## KIBr (C2/m)
WC results
mean electron mass: 0.77 electron masses

## InS (R-3m)
LDA results
mean electron mass: 0.14 electron masses
lab value: InS (orthorhombic, Pnnm): electron mass = 0.4 m_e